Calculated properties

Q: What does transition-state theory on ωB97M-V//r2SCAN+rVV10 give for the reaction O-H* + Ru(EtCp)(dmpd) → O-Ru(EtCp)* + Hdmpd (Ru(EtCp)(dmpd) = (2,4-dimethylpentadienyl)(ethylcyclopentadienyl)ruthenium) at a full inhibitor layer of acetic acid (bound by AcOH + OH* → C2H3O2* + H2O; 0.7 per nm²) on methylated a-SiO2 slab modeling SiOCH, bearing 2.8 Si-CH3 groups and 1.4 OH groups per nm² (1.45 nm² surface unit cell, gas-phase pressure of 10 Pa) (remark: not checked against measurements; one patch of a glass that a learned potential made; the slab may have a lower form; with estimated vibrations)?
A: The EA (Arrhenius) for volatile product desorption at 250 °C is 1.21 eV and the log10(k_des/s⁻¹) of the gaseous product at 250 °C is 8.0.